First-principles data

| Compound | System | Method | Remark | Result |
|---|---|---|---|---|
| amorphous Al2O3 with 7.2×10¹⁴ OH/cm² | reaction C4H7O2* + H2 → nPrCOOH + H* at a full inhibitor layer of butanoic acid (bound by nPrCOOH + OH* → C4H7O2* + H2O; 4.5 per nm²), 10 Pa gas pressure, 1.11 nm² cell | transition-state theory on r²SCAN+rVV10 | this method missed its lab check on layers' densities and losses; a higher saddle may lie on the way; one patch of a glass that a learned potential made; the reference surface relaxed to a lower form; the slab has a lower form | Arrhenius parameter Ea for the rate constant from the adsorbed state at 250 °C 1.89 eV; log₁₀ of the Arrhenius prefactor for the surface reaction starting from the adsorbed state, in s⁻¹, at 250 °C 11.4; lg(k/s⁻¹) for the reaction starting from the adsorbed state, 250 °C -6.8; common logarithm of the rate coefficient for the reverse process (per second) at 250 °C 8.3; log10 of the probability of reaction per gas-surface collision at 250 °C -20.5 |
| bare Cu(111) | full inhibitor layer of isopropanol (bound by iPrOH → C3H7O* + ½ H2), 1.48 nm² cell, 3.4 molecules per nm² | rev-vdW-DF2//r²SCAN+rVV10 | r2SCAN+rVV10 missed its lab check on layers' densities and losses | mean ΔEr per molecule -0.36 eV |